Computed values

crystal & system & theory & remark & weakening of adsorption relative to the clean surface (positive if weaker) [eV] \\
\hline
NO adsorbed on Mo(110) precovered with 2.9 (CH3)3CN per nm² & 1.75 nm² cell & optB88-vdW//rev-vdW-DF2 & the same calculation in rev-vdW-DF2 missed its lab check on clean surfaces; the clean surface's cell may differ in width & 0.03 \\